CoAgAl₂ intermetallic (P4/mmm, no. 123), (110)-oriented surface, 6.1-Å-thick slab
functional: DFT-PBE
average DOS within approximately ±0.2 eV of the Fermi level: 0.628 states/eV per atom
highest spin moment of any atom: 0.656 Bohr magnetons

PbBr₂ (lead bromide) (P6₃mc, no. 186), V_Br⁰ (site 1 of 2), 24-atom supercell, Br-rich conditions
functional: rev-vdW-DF2
E_f: 2.9 eV

In₃GaSe₃S (P3m1, no. 156), I_Se (site 2 of 3), site fraction 1/12
functional: r2SCAN+D3(BJ)
remark: doubtful: the moment doesn't fit the electron count, so bands are partly filled on this k-mesh
net magnetic moment of the simulation cell (spin only): 0.778 Bohr magnetons
highest spin moment of any atom: 0.062 Bohr magnetons

HfZrO₄ (hafnium zirconium oxide) (Pmmn, no. 59), (100)-oriented surface, 5.4-Å-thick slab
functional: GLLB-SC
calculated minimum direct band gap: 5.310 eV

CoB (cobalt boride) (Pnma, no. 62), (100)-oriented surface, 12.7-Å-thick slab
functional: DFT-PBEsol
E_surf: 3.5 J/m²

α-Nb₂C (Pnma, no. 62), V_Nb⁰ (site 1 of 2), 24-atom supercell, C-rich conditions
functional: DFT-PBEsol
E_f: 4.1 eV

FeCo4 (Immm)
functional: MEAM (force field)
compression modulus: 198 GPa

Au₂WS₄ (gold tungsten sulfide) (P4̄2m, no. 111), free-standing 2D crystal, N = 3 layers
functional: PBE+D3(BJ)
mean nearest-neighbour (NN) spacing: 2.328 Å
thickness d from the bottommost to the topmost atom: 13.18 Å
avg. interlayer spacing: 5.167 Å

Hf₂ZrS₄Te₂ (C2/m, no. 12), free-standing 2D crystal, N = 2 layers
functional: HSE06@PBE
valence band maximum below the vacuum level: 5.9 eV

Ta3Nb3PN5 (C2)
functional: LAK
remark: doubtful: it includes the strain energy of another functional's geometry
ΔE_mix vs. C2 TaNbP₂ and C2 TaNbN₂: 169.7 meV atom⁻¹

W₃GeSi₅ (Cm, no. 8), V_Si⁰ (site 1 of 5), 27-atom supercell, referenced to the pure elements
functional: PET-MAD-S 1.6 (machine-learned potential)
E_f: 1.8 eV

sanmartinite (ZnWO₄), (001)-oriented surface, 7.5-Å-thick slab
functional: DFT-PBEsol
valence band maximum below the vacuum level: 7.4 eV

Ti₃Co₃Ge₂Si (P3, no. 143), Pb_Ge (next to 6 Co and 3 Ti), site fraction 1/6
functional: DFT-r2SCAN
unit-cell edge length a: 6.083 Å
lattice parameter c: 3.839 Å
doped-site bond distance d_avg, averaged over the 9 nearest neighbours: 2.683 Å
volume change per atom: 3.294 %

TiMoAlC (titanium molybdenum aluminum carbide) (P3̄m1, no. 164), (112̄0)-oriented surface, 7.6-Å-thick slab
functional: DFT-r2SCAN
calculated E_g: 0.0 eV

InAlSe₃ (indium aluminum selenide) (R3c, no. 161), (112̄0)-oriented surface, 13.3-Å-thick slab
functional: DFT-PBE
calculated E_g: 0.9 eV

Ge₂Sb₄SeTe₇ (Cm, no. 8), free-standing 2D crystal, 1-layer
functional: DFT (LDA)
remark: doubtful
valence band maximum below the vacuum level: 4.8 eV

TiMoCo (Ima2), Pt substituting for Co, 1 in 8
functional: DFT-r2SCAN
remark: doubtful: it includes the strain energy of another functional's geometry
ΔE_sub: -0.8 eV

Ga2NAs (R3m), (11-20) surface, 5.4 Å film
functional: DFT-PBEsol
calculated E_g: 0.3 eV

ScAl₂N₃ (scandium aluminum nitride) (Immm, no. 71), V_Al⁰, 30 atoms/cell
functional: DFT-PBEsol
remark: doubtful: the moment doesn't fit the electron count, so bands are partly filled on this k-mesh
net magnetic moment of the simulation cell (spin only): 0.553 Bohr magnetons
highest spin moment of any atom: 0.115 Bohr magnetons

Mo₄S₇Se (P3m1, no. 156)
functional: GFN1-xTB (tight binding)
remark: doubtful: it relaxed to a cell whose proportions differ from the given one's by over 8%
modulus of rigidity (Hill average): 23.73 GPa
VRH Young's modulus: 61.77 GPa
elastic constant C11: 145.7 GPa
elastic constant C12: 41.74 GPa

AgCuIn₂S₄ (silver copper indium sulfide) (I4̄, no. 82), (100)-oriented surface, 14.0-Å-thick slab
functional: DFT-PBEsol
E_surf: 0.8 J/m²

phenacite-type Ge₃N₄(0001) surface, 7.7-Å-thick slab
functional: PET-MAD-S 1.6 (machine-learned potential)
E_surf: 2.3 J/m²

InAl3 (P63/mmc), (0001) surface, 10.3 Å film
functional: RPBE
remark: doubtful
average DOS within approximately ±0.2 eV of the Fermi level: 0.555 states/eV per atom

Pb2SSe (P4/nmm)
functional: DFT-r2SCAN
unit-cell edge length a: 4.298 Å
lattice parameter c: 12.18 Å
density ρ: 7.758 g/cm3
mean nearest-neighbour (NN) spacing: 2.992 Å
separation of the closest pair of atoms: 2.961 Å